[r2SCAN+rVV10] Na₂ReBr₆ (sodium hexabromorhenate(IV)) (space group R3̄, No. 148): shear modulus = 9 GPa, Young's modulus = 22 GPa